C10H4Cl2N4Te4 (P2_1/c, no. 14) / r2SCAN+D3(BJ)-ATM / atomic volume: 16 A^3/atom
SrPbGe2O6 (Fm-3m, no. 225), +0.75% uniaxial strain along [111] / rVV10 / energy relative to the unstrained structure: 0.565 meV atom⁻¹ / uniaxial tensile stress (negative in compression): 2.237 GPa
ordered In0.5Al0.5As0.5Sb0.5 (P2_1/m, no. 11) / hybrid DFT (HSE06) / atomic volume: 24 A^3/atom
Ta3Ru (Pm-3n) / AM05 / theoretical Eg: 0.0 eV
Sn2Cd3Hg3Se2Te6 (P1) / hybrid DFT (HSE06) / theoretical Eg: 0.6 eV
Zr3MnPd4 (P4/mmm, no. 123) / MACE-MPA-0 (machine-learned potential) (remark: without LO-TO splitting) / highest Γ-point phonon frequency: 185 cm⁻¹
FeGe2 (I4/mcm, no. 140) / HISS / near-Fermi-level density of states (DOS, window half-width ≈ 0.2 eV): 0.238 states/eV per atom / DOS spin polarization near EF: 27.71 % / highest spin moment of any atom: 2.685 μB [experiment: ordered moment = 1 μB (for Fe, 4.2 K, approximate)]
C4H20B4Br2N2O6 (P-1), at 3 GPa / MACE-MPA-0+D3(BJ) (machine-learned potential) / bulk modulus B0: 30 GPa